WN (Pm3̄m), one B atom captured by the W monovacancy
functional: RPBE on rescaled r²SCAN geometries
remark: not checked against measurements
log₁₀ cv for 50% B trapping at 100 °C (cv in vacancies per host atom): -12.2
log₁₀ cv for 50% B trapping at 400 °C (cv in vacancies per host atom): -7.5
log₁₀ cv for 50% B trapping at 800 °C (cv in vacancies per host atom): -5.4